DFT results

When orthorhombic CuMo2Nb [Ama2, No. 40] is calculated with DFT (PBEsol) (remark: without LO-TO splitting), the highest-frequency Γ mode without LO–TO splitting is 290 cm^-1. We ran DFT (PBEsol) on orthorhombic AlGa3Sb4 [Amm2, No. 38] (+2.4% [001] uniaxial strain) (remark: without LO-TO splitting) and found that its highest-frequency Γ mode without LO–TO splitting is 317 cm^-1. We ran PET-OMAD-S+D3(BJ) (machine-learned potential) on InGaAlN3 [Cm] (remark: without LO-TO splitting) and found that its highest-frequency Γ mode without LO–TO splitting is 703 cm^-1. When tetragonal SbSO [I4/mmm, No. 139] is calculated with DFT (PBEsol) (remark: without LO-TO splitting), the highest-frequency Γ mode without LO–TO splitting is 509 cm^-1. We ran DFT (PBEsol) on tetragonal Mg2BaAs2 [I4/mmm, No. 139] (remark: without LO-TO splitting) and found that its highest-frequency Γ mode without LO–TO splitting is 304 cm^-1. We ran r2SCAN meta-GGA on tetragonal Pb2SeTe [P4/nmm, No. 129] (remark: without LO-TO splitting) and found that its highest-frequency Γ mode without LO–TO splitting is 122 cm^-1. When orthorhombic CuPd2Ca2 [Immm, No. 71] is calculated with PET-OMAD-S (machine-learned potential) (remark: without LO-TO splitting), the highest-frequency Γ mode without LO–TO splitting is 225 cm^-1. When Ti2RuSi2 [Immm] is calculated with DFT (PBEsol) (remark: without LO-TO splitting), the highest-frequency Γ mode without LO–TO splitting is 514 cm^-1. When hexagonal Mn3Ge (under biaxial strain of -1.2% in the (11-20) plane) is calculated with DFT (PBEsol) (remark: without LO-TO splitting), the highest-frequency Γ mode without LO–TO splitting is 322 cm^-1. When monoclinic CdAg2GeSe2Te2 [C2, No. 5] is calculated with PET-MAD-S 1.6 (machine-learned potential) (remark: without LO-TO splitting), the highest-frequency Γ mode without LO–TO splitting is 245 cm^-1. When In4GaAsSb4 [Imm2] (+1.2% biaxial strain in the (001) plane) is calculated with r2SCAN meta-GGA (remark: without LO-TO splitting), the highest-frequency Γ mode without LO–TO splitting is 205 cm^-1. When rhombohedral Ti2N [R-3m, No. 166] (P = 8 GPa) is calculated with DFT (PBEsol) (remark: without LO-TO splitting), the highest-frequency Γ mode without LO–TO splitting is 665 cm^-1. When hexagonal Zn2BeSTe2 [P63mc, No. 186] (under biaxial strain of +3% in the (11-20) plane, other dimensions fixed) is calculated with r2SCAN meta-GGA (remark: without LO-TO splitting), the highest-frequency Γ mode without LO–TO splitting is 542 cm^-1. When hexagonal LiNaSe2 [P-6m2, No. 187] is calculated with HISS (remark: without LO-TO splitting), the highest-frequency Γ mode without LO–TO splitting is 288 cm^-1. When NbOsSb [F-43m] is calculated with GAM (remark: without LO-TO splitting), the highest-frequency Γ mode without LO–TO splitting is 196 cm^-1. When BeCd2ZnTe4 [R3m] is calculated with DFT (PBEsol) (remark: without LO-TO splitting), the highest-frequency Γ mode without LO–TO splitting is 465 cm^-1. We ran DFT (PBEsol) on orthorhombic Mg5SSe4 [Immm, No. 71] (+1.2% [010] uniaxial strain) (remark: without LO-TO splitting) and found that its highest-frequency Γ mode without LO–TO splitting is 316 cm^-1. When Nb2Ru [I4/mmm] is calculated with DFT (PBEsol) (remark: without LO-TO splitting), the highest-frequency Γ mode without LO–TO splitting is 247 cm^-1. When tetragonal Ga3AlCa [I-4m2, No. 119] is calculated with PET-OMat-S (machine-learned potential) (remark: without LO-TO splitting), the highest-frequency Γ mode without LO–TO splitting is 254 cm^-1. We ran optB88-vdW on ScRhPt2 [P4/mmm] (remark: without LO-TO splitting) and found that its highest-frequency Γ mode without LO–TO splitting is 229 cm^-1. When FeB [Cmcm] is calculated with CHGNet 0.3.0 (machine-learned potential) (remark: without LO-TO splitting), the highest-frequency Γ mode without LO–TO splitting is 596 cm^-1. When monoclinic TlBr2I [C2/m, No. 12] is calculated with rev-vdW-DF2 (remark: without LO-TO splitting), the highest-frequency Γ mode without LO–TO splitting is 157 cm^-1. We ran r2SCAN meta-GGA on monoclinic Pb2ZnBr5Cl [Cm, No. 8] (remark: without LO-TO splitting) and found that its highest-frequency Γ mode without LO–TO splitting is 227 cm^-1. We ran PET-OMat-S (machine-learned potential) on hexagonal SnGeN2 [P63/mmc, No. 194] (remark: without LO-TO splitting) and found that its highest-frequency Γ mode without LO–TO splitting is 701 cm^-1.